| compound | symmetry | case | theory | result |
|---|---|---|---|---|
| AcHBrCl | R3m | - | r2SCAN+rVV10 | centre of gravity of the occupied Br 4p states with respect to the top of the valence band -1.19 eV; number of 3p electrons per chlorine atom in filled states 5.3; centre of gravity of the occupied Cl 3p states with respect to the top of the valence band -1.94 eV |
| C$_{8}$H$_{12}$NO$_{5}$PS$_{2}$ | P2$_{1}$/m, no. 11 | - | r2SCAN+rVV10 shifted to the HSE06 gap | n$_{∞}$ 1.70; electronic contribution to the dielectric constant 2.89; refractive index at a wavelength of 589 nm 1.73; long-wavelength refractive-index anisotropy 0.239; double refraction for 589 nm light 0.268; Abbe value 33 |
| Cl$_{2}$FV | C2/m, no. 12 | - | r2SCAN+U+rVV10 | net magnetic moment μ 0.00 Bohr magnetons per atom |
| tin molybdenum fluoride (SnMoF$_{5}$) | C2/c, no. 15 | Sn-119 Mossbauer data | r²SCAN | isomer shift at Sn nuclei (CaSnO$_{3}$ or SnO$_{2}$ standard) 3.95 mm/s; Mössbauer quadrupole splitting of tin 1.37 mm/s; electric field gradient V$_{zz}$ at Sn -15.6 ×10²¹ V/m²; asymmetry parameter η of the Sn EFG tensor 0.62 |
| rubidium zinc molybdenum fluoride (RbZnMoF$_{6}$) | Imma, no. 74 | - | r2SCAN+U | absolute value of eQV_zz/h at the zinc nucleus 13.7 MHz; position of the highest-frequency peak in the zinc NQR spectrum 4.09 MHz; electric field gradient V$_{zz}$ at Mo 4.84 ×10²¹ V/m²; asymmetry parameter η of the Mo EFG tensor 0.96; absolute value of eQV_zz/h at the molybdenum nucleus 2.58 MHz; position of the highest-frequency peak in the molybdenum NQR spectrum 0.686 MHz |
| MgNi4P2 | P42/mnm | - | r²SCAN | optical dielectric constant (real part, 633 nm) -6.0; Im(ε) at 633 nm 15 |
| potassium strontium titanium oxide (K$_{2}$SrTiO$_{4}$) | Pmn2$_{1}$, no. 31 | - | r²SCAN | minimum titanium–oxygen bond distance d$_{min}$ 1.80 Å; minimum strontium–oxygen bond distance d$_{min}$ 2.33 Å; minimum potassium–oxygen bond distance d$_{min}$ 2.52 Å |
| Cs$_{2}$HHgO | P2$_{1}$/m, no. 11 | - | r2SCAN+rVV10 | minimum oxygen–hydrogen bond distance d$_{min}$ 0.97 Å; minimum cesium–oxygen bond distance d$_{min}$ 2.82 Å; minimum cesium–mercury bond distance d$_{min}$ 3.85 Å |
| BBaBiS$_{4}$ | P2$_{1}$/m, no. 11 | - | r²SCAN | minimum boron–sulfur bond distance d$_{min}$ 1.92 Å; minimum bismuth–sulfur bond distance d$_{min}$ 2.69 Å; minimum barium–sulfur bond distance d$_{min}$ 3.19 Å |
| intermetallic HfZrRhCu | F$\bar{4}$3m, no. 216 | - | r²SCAN | λ$_{dip}$ (reflectance) 460 nm; reflectance at the dip minimum 26 % |
| FIrLaP | P4/nmm, no. 129 | - | r²SCAN | reflectivity (450 nm) 42 %; reflectivity (550 nm) 41 %; reflectivity (633 nm) 43 %; reflectivity (650 nm) 44 % |
| cesium fluoride (CsF$_{2}$) | I4/mmm, no. 139 | - | r²SCAN | volume per atom 23.0 Å^3/atom |
| palladium platinum antimonide (Pd$_{12}$PtSb$_{3}$) | P4/mmm, no. 123 | - | r²SCAN | minimum palladium–antimony bond distance d$_{min}$ 2.71 Å; shortest Pd–Pd distance 2.80 Å; minimum palladium–platinum bond distance d$_{min}$ 2.80 Å |
| La2AcPuO8 | P2/m | - | r2SCAN+U | size of the spin moment per plutonium atom with spin-orbit interaction included 1.12 μ_B; total spin moment (SOC included) 0.95 μB per formula unit |
| potassium thallium silver bromide (KTlAgBr$_{5}$) | C2/c, no. 15 | - | r2SCAN+rVV10 | energy above hull (E$_{hull}$) 42 meV atom⁻¹; atomisation energy per atom 2.61 eV/atom; density 4.62 g/cm3; heat of formation with spin-orbit effects included -0.867 eV/atom |
| rubidium sodium iodide (Rb$_{4}$NaI$_{5}$) | R$\bar{3}$m, no. 166 | - | r²SCAN | band gap E$_{g}$ neglecting spin-orbit coupling (r2SCAN) 4.40 eV |
| zirconium aluminum sulfide (Zr$_{4}$Al$_{2}$S) | C2/m, no. 12 | - | r²SCAN | minimum zirconium–sulfur bond distance d$_{min}$ 2.49 Å; shortest Al–Al distance 2.55 Å |
| FeLuO$_{6}$Po | P$\bar{3}$1c, no. 163 | - | r2SCAN+U | average Bader charge of Lu 2.31 e; average Bader charge of Fe 1.94 e; average Bader charge of Po 3.02 e; average Bader charge of O -1.21 e |
| intermetallic Sc$_{5}$Mg$_{2}$Ni$_{2}$Pd | P4/mbm, no. 127 | - | r²SCAN | color coordinate L* 77; colour parameter a* 3; CIE b* 0.00; C* value in CIELAB color space 3 |
| intermetallic Mg$_{13}$In$_{16}$ | I$\bar{4}$3m, no. 217 | - | r²SCAN | mean Mg Bader volume 9.5 Å3; mean In Bader volume 35.4 Å3 |
| strontium lanthanum ruthenium oxide (Sr$_{8}$La$_{3}$Ru$_{3}$O$_{21}$) | P1, no. 1 | - | r²SCAN | minimum ruthenium–oxygen bond distance d$_{min}$ 1.86 Å; minimum lanthanum–oxygen bond distance d$_{min}$ 2.18 Å; minimum strontium–oxygen bond distance d$_{min}$ 2.33 Å |
| C$_{15}$H$_{10}$BrFO$_{2}$S | P$\bar{1}$, no. 2 | - | r2SCAN+rVV10 | hole effective mass m$_{h}$* at 16° to the [111] axis 3.6 m0; hole effective mass m$_{h}$* at 27° to the [11$\bar{1}$] axis 8.1 m0; hole effective mass m$_{h}$* at 16° to the [1$\bar{1}$$\bar{1}$] axis 14 m0 |
| MnGe2O6 | P42/mnm | - | HSE | max. abs. magnetic moment per Mn atom (within atomic spheres) 2.62 μ_B |
| CuGeRhS$_{4}$ | Imma, no. 74 | - | r²SCAN | stiffness matrix element C$_{44}$ 72.0 GPa; stiffness matrix element C$_{55}$ 70.5 GPa; stiffness matrix element C$_{66}$ 44.6 GPa |